- CdHg4S5(010) surface (space group Cm, no. 8), 4.2 Å thick: DFT-LDA conduction band minimum below the vacuum level 4.39 eV